tetragonal AlGa₃Co₈Ta₄ (P4/mmm) was studied in DFT-r2SCAN, where its spin polarization of the current (negative for minority spin) equals 100 %, its minimum plasma energy ħω_p over all directions equals 3.09 eV, its largest principal plasma frequency equals 3.15 eV, its ρλ figure of merit equals 26.3 10⁻¹⁶ Ω m², its minimum ρλ over the transport axes equals 25.9 10⁻¹⁶ Ω m² and its ρ × λ (worst-case axis) equals 27.1 10⁻¹⁶ Ω m².

Within DFT-r2SCAN, hexagonal Co₅Fe₃Sc₄ (P6̄m2) is found to have a spin polarization of the current (negative for minority spin) of 41 %, a minimum plasma energy ħω_p over all directions of 2.90 eV, a largest principal plasma frequency of 3.02 eV, a ρλ figure of merit of 17.4 10⁻¹⁶ Ω m², a minimum ρλ over the transport axes of 17.1 10⁻¹⁶ Ω m² and a ρ × λ (worst-case axis) of 17.6 10⁻¹⁶ Ω m².

Within DFT-r2SCAN, CeAl3 (Pm-3m) is found to have a spin polarization of the current (negative for minority spin) of 0.00 %, a minimum plasma energy ħω_p over all directions of 4.37 eV, a largest principal plasma frequency of 4.37 eV, a ρλ figure of merit of 13.2 10⁻¹⁶ Ω m², a minimum ρλ over the transport axes of 13.2 10⁻¹⁶ Ω m² and a ρ × λ (worst-case axis) of 13.2 10⁻¹⁶ Ω m².

ThNi2Ir3 (P6/mmm) was studied in DFT-r2SCAN, where its spin polarization of the current (negative for minority spin) equals 0.00 %, its minimum plasma energy ħω_p over all directions equals 4.29 eV, its largest principal plasma frequency equals 4.44 eV, its ρλ figure of merit equals 11.7 10⁻¹⁶ Ω m², its minimum ρλ over the transport axes equals 10.4 10⁻¹⁶ Ω m² and its ρ × λ (worst-case axis) equals 12.5 10⁻¹⁶ Ω m².

Within DFT-r2SCAN, tetragonal Ir₂OsTa (P4/mmm) is found to have a spin polarization of the current (negative for minority spin) of 0.00 %, a minimum plasma energy ħω_p over all directions of 5.65 eV, a largest principal plasma frequency of 6.70 eV, a ρλ figure of merit of 9.0 10⁻¹⁶ Ω m², a minimum ρλ over the transport axes of 7.3 10⁻¹⁶ Ω m² and a ρ × λ (worst-case axis) of 10.1 10⁻¹⁶ Ω m².

Within DFT-r2SCAN, rhombohedral Al₇MnTa₄ (R3̄m) is found to have a spin polarization of the current (negative for minority spin) of 0.00 %, a minimum plasma energy ħω_p over all directions of 2.03 eV, a largest principal plasma frequency of 2.83 eV, a ρλ figure of merit of 28.2 10⁻¹⁶ Ω m², a minimum ρλ over the transport axes of 24.3 10⁻¹⁶ Ω m² and a ρ × λ (worst-case axis) of 41.3 10⁻¹⁶ Ω m².

Mo4Si7 (P-4c2) was studied in DFT-r2SCAN, where its spin polarization of the current (negative for minority spin) equals 0.00 %, its minimum plasma energy ħω_p over all directions equals 1.46 eV, its largest principal plasma frequency equals 2.45 eV, its ρλ figure of merit equals 27.1 10⁻¹⁶ Ω m², its minimum ρλ over the transport axes equals 20.6 10⁻¹⁶ Ω m² and its ρ × λ (worst-case axis) equals 72.6 10⁻¹⁶ Ω m².

L12 TiAl3 (Pm-3m) was studied in DFT-r2SCAN, where its spin polarization of the current (negative for minority spin) equals 0.00 %, its minimum plasma energy ħω_p over all directions equals 6.05 eV, its largest principal plasma frequency equals 6.05 eV, its ρλ figure of merit equals 9.4 10⁻¹⁶ Ω m², its minimum ρλ over the transport axes equals 9.4 10⁻¹⁶ Ω m² and its ρ × λ (worst-case axis) equals 9.4 10⁻¹⁶ Ω m².

Within DFT-r2SCAN, MoIr2 (P21/m) is found to have a spin polarization of the current (negative for minority spin) of 0.00 %, a minimum plasma energy ħω_p over all directions of 3.57 eV, a largest principal plasma frequency of 4.79 eV, a ρλ figure of merit of 14.5 10⁻¹⁶ Ω m², a minimum ρλ over the transport axes of 11.0 10⁻¹⁶ Ω m² and a ρ × λ (worst-case axis) of 19.4 10⁻¹⁶ Ω m².

L12 YAl3 (Pm-3m) was studied in DFT-r2SCAN, where its spin polarization of the current (negative for minority spin) equals 0.00 %, its minimum plasma energy ħω_p over all directions equals 5.98 eV, its largest principal plasma frequency equals 5.98 eV, its ρλ figure of merit equals 14.3 10⁻¹⁶ Ω m², its minimum ρλ over the transport axes equals 14.3 10⁻¹⁶ Ω m² and its ρ × λ (worst-case axis) equals 14.3 10⁻¹⁶ Ω m².

Within DFT-r2SCAN, HfZrNi2 (Amm2) is found to have a spin polarization of the current (negative for minority spin) of 0.00 %, a minimum plasma energy ħω_p over all directions of 3.38 eV, a largest principal plasma frequency of 4.19 eV, a ρλ figure of merit of 15.7 10⁻¹⁶ Ω m², a minimum ρλ over the transport axes of 12.3 10⁻¹⁶ Ω m² and a ρ × λ (worst-case axis) of 19.4 10⁻¹⁶ Ω m².

Heusler TiCo₂Ge was studied in DFT-r2SCAN, where its spin polarization of the current (negative for minority spin) equals 100 %, its minimum plasma energy ħω_p over all directions equals 2.95 eV, its largest principal plasma frequency equals 2.95 eV, its ρλ figure of merit equals 26.1 10⁻¹⁶ Ω m², its minimum ρλ over the transport axes equals 26.1 10⁻¹⁶ Ω m² and its ρ × λ (worst-case axis) equals 26.1 10⁻¹⁶ Ω m².

Within DFT-r2SCAN, fluorite-type copper dialuminide is found to have a spin polarization of the current (negative for minority spin) of 0.00 %, a minimum plasma energy ħω_p over all directions of 8.20 eV, a largest principal plasma frequency of 8.20 eV, a ρλ figure of merit of 9.2 10⁻¹⁶ Ω m², a minimum ρλ over the transport axes of 9.2 10⁻¹⁶ Ω m² and a ρ × λ (worst-case axis) of 9.2 10⁻¹⁶ Ω m².

L21 GaVCo₂ was studied in DFT-r2SCAN, where its spin polarization of the current (negative for minority spin) equals 100 %, its minimum plasma energy ħω_p over all directions equals 2.81 eV, its largest principal plasma frequency equals 2.81 eV, its ρλ figure of merit equals 22.6 10⁻¹⁶ Ω m², its minimum ρλ over the transport axes equals 22.6 10⁻¹⁶ Ω m² and its ρ × λ (worst-case axis) equals 22.6 10⁻¹⁶ Ω m².

Within DFT-r2SCAN, tetragonal AlCo₂Ta₂Ge (P4̄m2) is found to have a spin polarization of the current (negative for minority spin) of -43 %, a minimum plasma energy ħω_p over all directions of 2.68 eV, a largest principal plasma frequency of 2.94 eV, a ρλ figure of merit of 15.1 10⁻¹⁶ Ω m², a minimum ρλ over the transport axes of 14.1 10⁻¹⁶ Ω m² and a ρ × λ (worst-case axis) of 15.7 10⁻¹⁶ Ω m².

cubic Ru₃Ta (Pm3̄m) was studied in DFT-r2SCAN, where its spin polarization of the current (negative for minority spin) equals 0.00 %, its minimum plasma energy ħω_p over all directions equals 7.90 eV, its largest principal plasma frequency equals 7.90 eV, its ρλ figure of merit equals 5.0 10⁻¹⁶ Ω m², its minimum ρλ over the transport axes equals 5.0 10⁻¹⁶ Ω m² and its ρ × λ (worst-case axis) equals 5.0 10⁻¹⁶ Ω m².